DFT results

- TaV$_2$Sb [#131]: DFT-r2SCAN mean Bader basin volume (Ta) 16.4 Å³, mean Bader basin volume (V) 12.8 Å³, mean Bader basin volume (Sb) 22.7 Å³
- ULi2Br6 [C2/m, #12]: r2SCAN+U elastic constant (C44) 10.1 GPa, elastic constant (C55) 7.3 GPa, elastic constant (C66) 7.0 GPa, elastic constant (C15) 0.8 GPa, elastic constant (C25) 0.3 GPa, elastic constant (C35) -2.7 GPa
- Sc$_6$P$_2$O [#14]: DFT-r2SCAN colour CIELAB (L*) 70, colour CIELAB (a*) 0.00, colour CIELAB (b*) 10, colour CIELAB (C*) 10
- C$_{15}$H$_{11}$NO$_4$S [#2]: r2SCAN+rVV10 energy above hull 240 meV/atom, cohesive energy 5.23 eV/atom, density 1.63 g/cm³
- Sr$_3$ScAs$_3$ [#62]: r2SCAN+rVV10 gap slope with pressure -13.5 meV/GPa, calculated gap slope with log volume 0.58 eV, calculated least direct gap slope with log volume 1.10 eV, hydrostatic bulk modulus 42.8 GPa
- AgHgNiF6 [C2/c]: DFT-HSE06 calculated least direct gap 2.29 eV, calculated band gap with spin-orbit coupling 2.23 eV
- ScTe [Fm-3m]: r2SCAN+rVV10 absorption of a small sphere in water (400 to 700 nm) 18 μm²/μm³, absorption of a small sphere in water (700 to 1350 nm) 20 μm²/μm³
- RbLiPbO$_2$ [#12]: r2SCAN+rVV10 energy of formation -1.6 eV/atom
- hcp Er: DFT-r2SCAN unscreened plasma energy of free electrons 3.40 eV, least unscreened plasma energy over polarisations 3.17 eV, lowest plasmon 7.48 eV, sunlight absorbed by an opaque piece 46 %, daylight through a 10 nm film 24 %, width of hyperbolic range 0.00 eV
- Nb$_7$Ru$_6$B$_8$ [#175]: DFT-r2SCAN unscreened plasma energy of free electrons 2.49 eV, least unscreened plasma energy over polarisations 1.71 eV, sunlight absorbed by an opaque piece 40 %, daylight through a 10 nm film 11 %, mean interband ε2 from 800 to 2500 nm 41
- Ni$_5$GaAl$_2$ [#65]: DFT-r2SCAN states at the Fermi level 0.48 per eV per atom
- LiCaAl$_3$N$_4$ [#88]: r2SCAN shifted to the HSE06 gap onset of direct absorption at 1 per μm 4.74 eV, calculated onset above band gap 0.48 eV, onset of direct absorption at 10 per μm 5.06 eV, direct absorption at 589 nm 0.00 per μm, efficiency of an ideal solar cell 0.5 μm thick by direct absorption 0.0 %
- Y$_{12}$Ru$_6$Bi [#204]: DFT-r2SCAN volume 26 Å³/atom
- NiCoP4O12 [C2/c]: r2SCAN+U energy above hull 0.0 meV/atom, density 3.41 g/cm³
- NbTeSe4 [C2/c]: r2SCAN+rVV10 mean Bader basin volume (Nb) 12.6 Å³, mean Bader basin volume (Te) 33.9 Å³, mean Bader basin volume (Se) 26.1 Å³
- SrPd$_4$In$_8$ [#139]: DFT-r2SCAN nearest neighbours (Pd–In) 2.83 Å, nearest neighbours (Sr–In) 3.30 Å